Calculated properties

* Ni(CO)₂⁻ formation through loss of neutral CO in DEA to gaseous Ni(CO)₃: B2GP-PLYP-D3(BJ)//ωB97X-D3(BJ) (remark: not checked against measurements; the double hybrid and the other functionals disagree; spin-contaminated) thermodynamic threshold energy at 0 K 3.02 eV
* electron-impact cracking of PbH₂ gas to PbH⁺ + H + 2e⁻: PBE0-D3(BJ)//ωB97X-D3(BJ) (remark: not checked against measurements) thermodynamic threshold energy at 0 K 9.40 eV
* gas-phase dissociative electron attachment e⁻ + ZnH(OMe) → ZnH⁻ + OCH3: CCSD(T)//ωB97X-D3(BJ) (remark: not checked against measurements) thermodynamic threshold energy at 0 K 3.03 eV
* the gas-phase ion-pair formation e⁻ + Pd(PMe3) → Pd⁻ + PMe3⁺ + e⁻: CCSD(T)//ωB97X-D3(BJ) (remark: not checked against measurements) thermodynamic threshold energy at 0 K 9.47 eV
* reaction PtH(g) + e⁻ → Pt⁺(g) + H⁻(g) + e⁻: r²SCAN-D4//ωB97X-D3(BJ) (remark: not checked against measurements) thermodynamic threshold energy at 0 K 12.04 eV
* dissociative electron ionization of gaseous (CuH)2 to CuH⁺, neutral CuH and 2 electrons: PBE0-D3(BJ)//ωB97X-D3(BJ) (remark: not checked against measurements) thermodynamic threshold energy at 0 K 10.62 eV
* the gas-phase dissociative ionization e⁻ + GeH(vinyl) → Ge(vinyl) + H⁺ + 2 e⁻: PBE0-D3(BJ)//ωB97X-D3(BJ) (remark: not checked against measurements) thermodynamic threshold energy at 0 K 16.46 eV
* gas-phase dissociative electron attachment e⁻ + W(OMe)4 → W(OMe)3⁻ + OCH3: B2GP-PLYP-D3(BJ)//ωB97X-D3(BJ) (remark: not checked against measurements; spin-contaminated) thermodynamic threshold energy at 0 K 4.07 eV
* electron-induced dipolar dissociation of gaseous TaH₂Cl into H⁻ and TaHCl⁺: ωB97M-V//ωB97X-D3(BJ) (remark: not checked against measurements) thermodynamic threshold energy at 0 K 9.95 eV
* electron-induced dipolar dissociation of gaseous C₂H into C⁻ and CH⁺, parent molecule: ethynyl radical: CCSD(T)//ωB97X-D3(BJ) (remark: not checked against measurements) thermodynamic threshold energy at 0 K 16.86 eV
* process e⁻ + La(NH₂) → La⁻ + NH₂ (DEA, gas phase): PBE0-D3(BJ)//ωB97X-D3(BJ) (remark: not checked against measurements; an atom's spin-orbit lowering may be too small) thermodynamic threshold energy at 0 K 3.53 eV
* gas-phase ion-pair formation e⁻ + ZnCl(NEtMe) → Zn(NEtMe)⁺ + Cl⁻ + e⁻: CCSD(T)//ωB97X-D3(BJ) (remark: not checked against measurements) thermodynamic threshold energy at 0 K 8.47 eV